Crystal & Space group & System & Functional & Remark & CBM effective mass [m0] \\
\hline
C$_{7}$H$_{5}$IO$_{2}$ & P2$_{1}$ & at 4.5 GPa & rVV10 & - & 1.77 \\
AgLuS2 & R-3m & - & DFT-LDA & doubtful & 0.89 \\
GeHfO$_{3}$ & Pm$\bar{3}$m & at 6 GPa & BLYP & - & 0.29 \\
ordered In$_{0.75}$Ga$_{0.25}$Se & P3m1 & - & r2SCAN+D3(BJ) & - & 0.12 \\
Si3TeO8 & C2 & on the lattice of TeSe3O8 & DFT (PBEsol) & - & 1.67 \\
PbIn$_{2}$Te$_{4}$ & I422 & - & r2SCAN meta-GGA & - & 0.17 \\
C$_{11}$H$_{7}$N & P2$_{1}$ & +1.5% biaxial strain in the (001) plane & rVV10 & - & 3.15 \\
MgGeAs$_{2}$ (magnesium germanium diarsenide) & I$\bar{4}$2d & +1.2% biaxial strain in the (100) plane & GLLB-SC & - & 0.11 \\
LuAgTeSe & P2/m & - & SCAN+rVV10 & doubtful & 0.31 \\
LaY3Ge2Mo2O16 & C2 & +1.5% biaxial strain in the (010) plane & DFT (PBEsol) & doubtful & 2.24 \\
Ba$_{2}$MgBi$_{2}$ & Cmc2$_{1}$ & -2.4% uniaxial strain along [010] & DFT (PBEsol) & - & 0.09 \\
LaTaN$_{2}$O & Fmmm & +1.5% uniaxial strain along [100] & DFT (PBEsol) & - & 0.34 \\